DFT results

| crystal | case | theory | remark | core-level C 1s binding-energy shift (relative to C bonded to 3 H and Hf in gaseous Hf(MeCp)2Me(OMe)) [eV] | initial-state part of the C 1s shift (relative to C bonded to 3 H and Hf in gaseous Hf(MeCp)2Me(OMe)) [eV] | final-state (screening) part of the C 1s shift (relative to C bonded to 3 H and Hf in gaseous Hf(MeCp)2Me(OMe)) [eV] |
|---|---|---|---|---|---|---|
| hydroxylated α-Al2O3 (0001) facet with bridge-bonded OH at a surface concentration of 15.3/nm² | C atom (in a molecule with no bond to the surface; bonded to 3 H and Hf) of intact adsorbed Hf(MeCp)2Me(OMe), surface concentration Γ = 0.73 nm⁻² | r2SCAN ΔSCF on r2SCAN+rVV10 geometries | not checked against measurements | -0.55 | 0.06 | -0.61 |